Calculated properties

Cs2GeCl3Br (I4mm, No. 107), in the Cs2SnCl3Br lattice by HSE06 → calculated minimum vertical band gap 2.686 eV
SrO2 (I4/mmm, No. 139), +2% axial strain in the [100] direction by r2SCANh → calculated minimum vertical band gap 4.203 eV